Simulation summary

S4SnSr2 in Ama2, No. 40, Sn_Sr + Sr_Sn antisite pair, charge: 0
functional: r2SCAN+rVV10
site-exchange energy for two neighboring atoms: 2.30 eV

La2MnS6Zr in P2_1/c, No. 14, Mn_Zr + Zr_Mn antisite pair, charge: 0
functional: r²SCAN
site-exchange energy for two neighboring atoms: 0.48 eV